DFT results

## (101) chalcopyrite-type BeSiP$_{2}$ surface
r2SCAN results
surface energy γ: 1.29 J m-2

## (111) ZrO$_{2}$ surface (space group Pca2$_{1}$)
r2SCAN results
surface energy γ: 1.35 J m-2
measured: ZrO2 (monoclinic, P21/c): mean surface energy = 3.4 J/m² (surface enthalpy, anhydrous surface, averaged over facets, calorimetry on nanoparticles)

## (10$\bar{1}$) brannerite-type MnV$_{2}$O$_{6}$ surface
r²SCAN+U results
surface energy γ: 0.55 J m-2

## (110) FeBeSi surface (space group P4/nmm), no spin
r2SCAN results
surface energy γ: 2.04 J m-2